Calculated properties

[r2SCAN+rVV10] WAs2 [C2/m]: atomic volume = 17 Å3/atom